Computed values

- a-Al2O3 with an OH site density of 7.2 sites/nm², reaction O-[C6H12BO2]* + MoO2Cl2 → O-MoOCl2(O[C6H12BO2])* at a full inhibitor layer of pinacolborane (bound by HBpin + H* → BC6H12O2* + H2; 2.7 per nm²), less one molecule per cell,, 1.11 nm² of surface per supercell: r2SCAN+rVV10 (remark: one patch of a glass that a learned potential made; the slab has a lower form) d_short(B-O) of the reacting pairs at the TS 1.47 Å, longer of the two reacting B-O distances at the TS 1.96 Å, r‡(Mo–O) for the reacting atoms 2.25 Å